With HSE06 with independent particles, at 193 nm, we obtain for cubic scandium trifluoride a birefringence at 193 nm, if that lies below the direct gap, on HSE06's bands of 0.000 and a refractive index at 193 nm, if that lies below the direct gap, on HSE06's bands of 1.50.